diamond cubic Si [Fd-3m], Mo on Si's site, charge -1, spin 1/2, about D2d symmetry, nucleus: Si with 4 Si at 2.35 to 2.36 Å, 7.71 Å from the atom with the most spin, mean of 4 alike / PBEsol on HSE06 geometries (remark: the isotropic part lacks core polarization) / isotropic part of the ²⁹Si hyperfine tensor -2.96 MHz / anisotropic HF interaction constant b for ²⁹Si (defined by A∥ = a + 2b) -0.19 MHz
4H-SiC [P63mc], interstitial N, 4H polytype, charge +2, spin 1/2, about Cs symmetry, nucleus: Si with 4 C at 1.84 to 1.90 Å, 2.67 Å from the atom with the most spin / PBEsol on HSE06 geometries (remark: the isotropic part lacks core polarization) / isotropic part of the ²⁹Si hyperfine tensor -42.6 MHz / anisotropic HF interaction constant b for ²⁹Si (defined by A∥ = a + 2b) -12.6 MHz
quartz (SiO2) [P3221], P-on-Si substitution next to a Si-site vacancy, charge 0, spin 1/2, about C1 symmetry, nucleus: Si with 4 O at 1.60 to 1.61 Å, 4.16 Å from the atom with the most spin / PBEsol on HSE06 geometries (remark: the isotropic part lacks core polarization) / isotropic part of the ²⁹Si hyperfine tensor -1.11 MHz / anisotropic HF interaction constant b for ²⁹Si (defined by A∥ = a + 2b) -0.27 MHz
beta-Si3N4 [P63/m], Ta in an interstitial position, charge -2, spin 1/2, about C1 symmetry, nucleus: Si with 4 N at 1.73 to 1.76 Å, 3.51 Å from the atom with the most spin / HSE06 (remark: a lower, rearranged state exists; the isotropic part lacks core polarization) / isotropic part of the ²⁹Si hyperfine tensor -9.06 MHz / anisotropic HF interaction constant b for ²⁹Si (defined by A∥ = a + 2b) -0.30 MHz
zinc-blende Si0.5Ge0.5, N-on-Si substitution, an ordered alloy, charge 0, spin 1/2, about Td symmetry, nucleus: Si with 4 Ge at 2.39 to 2.44 Å, 2.44 Å from the atom with the most spin, mean of 12 alike / HSE06 (remark: rough, as it's sensitive to the k-mesh; the isotropic part lacks core polarization) / isotropic part of the ²⁹Si hyperfine tensor -5.09 MHz / anisotropic HF interaction constant b for ²⁹Si (defined by A∥ = a + 2b) -0.91 MHz
zircon-type HfSiO4, N-on-O substitution, charge 0, spin 1/2, about Cs symmetry, nucleus: Si with 3 O at 1.62 Å and 1 N at 1.71 Å, 1.71 Å from the atom with the most spin / PBEsol on HSE06 geometries (remark: the isotropic part lacks core polarization) / isotropic part of the ²⁹Si hyperfine tensor 31.0 MHz / anisotropic HF interaction constant b for ²⁹Si (defined by A∥ = a + 2b) 0.98 MHz
Si2N2O [Cmc21], vacancy of N, charge +2, spin 1/2, about C1 symmetry, nucleus: Si with 1 O at 1.59 Å and 2 N at 1.68 to 1.69 Å, 3.09 Å from the atom with the most spin / PBEsol on HSE06 geometries (remark: this charge is never the stable one; the isotropic part lacks core polarization) / isotropic part of the ²⁹Si hyperfine tensor -148 MHz / anisotropic HF interaction constant b for ²⁹Si (defined by A∥ = a + 2b) -18.3 MHz